{"formula": "Rh14SiGe", "sg": "Fmm2, no. 42", "xc": "GGA-PBEsol", "density of states within about 0.4 eV of the Fermi energy [states/eV per atom]": 1.272, "excess enthalpy over a mechanical mixture of Pmm2 Rh7Ge and Pmm2 Rh7Si [meV/atom]": -0.376}
{"formula": "NbRh", "sg": "P2/m, no. 10", "case": "Cu(Rh) (site 2 of 2), 1 in 12", "xc": "GGA-PBEsol", "density of states within about 0.4 eV of the Fermi energy [states/eV per atom]": 0.918}
{"formula": "CaCu2O3", "sg": "Pmmn, no. 59", "case": "Sb(Cu), 1 in 16", "xc": "HISS", "density of states within about 0.4 eV of the Fermi energy [states/eV per atom]": 0.134}
{"formula": "Ag4CuIn", "sg": "Cm, no. 8", "xc": "HSE06 hybrid DFT", "density of states within about 0.4 eV of the Fermi energy [states/eV per atom]": 0.238}
{"formula": "WCo3Ni4", "sg": "I4/mmm, no. 139", "xc": "vdW-DF2", "density of states within about 0.4 eV of the Fermi energy [states/eV per atom]": 1.107, "spin polarization near the Fermi level [%]": -37.13, "largest local spin magnetic moment μ_spin [μB]": 1.717}
{"formula": "CrPt2Au", "sg": "P4/mmm", "case": "Zn substituting for Pt, 1 in 16", "xc": "BEEF-vdW", "density of states within about 0.4 eV of the Fermi energy [states/eV per atom]": 0.758, "spin polarization near the Fermi level [%]": 75.55, "net spin magnetic moment per cell [μB]": 27.21, "largest local spin magnetic moment μ_spin [μB]": 3.205}
{"formula": "Zr3Nb2MoN6", "sg": "P-6m2, no. 187", "case": "O(N) (site 2 of 3), 16.7% O", "xc": "HSEsol", "density of states within about 0.4 eV of the Fermi energy [states/eV per atom]": 0.263}
{"formula": "Ti3Ta2NbRu6", "sg": "P4mm, no. 99", "case": "neutral Ru(Ti) (site 3 of 3), 24-atom cell", "xc": "DFT-LDA", "density of states within about 0.4 eV of the Fermi energy [states/eV per atom]": 0.915}
{"formula": "HfTi3Cu2", "sg": "P4mm, no. 99", "case": "neutral v(Ti) (12-fold site), 24-atom cell", "xc": "GGA-PBEsol", "density of states within about 0.4 eV of the Fermi energy [states/eV per atom]": 0.896}
{"formula": "NiB", "sg": "Cmcm", "case": "Br substituting for B, 1 in 12", "xc": "r2SCAN-L", "density of states within about 0.4 eV of the Fermi energy [states/eV per atom]": 0.411}
{"formula": "BaCo2S3", "sg": "Cmcm, no. 63", "case": "Br(S) (4-fold site), 1 in 12", "xc": "r2SCAN+rVV10", "density of states within about 0.4 eV of the Fermi energy [states/eV per atom]": 0.456, "spin polarization near the Fermi level [%]": -11.59, "net spin magnetic moment per cell [μB]": 18.78, "largest local spin magnetic moment μ_spin [μB]": 2.115}
{"formula": "Ti4CoAg", "sg": "P4/mmm, no. 123", "case": "neutral v(Ti) (13-fold site), 24-atom cell", "xc": "r2SCAN meta-GGA", "density of states within about 0.4 eV of the Fermi energy [states/eV per atom]": 0.722, "spin polarization near the Fermi level [%]": -0.02, "net spin magnetic moment per cell [μB]": 5.493, "largest local spin magnetic moment μ_spin [μB]": 1.182}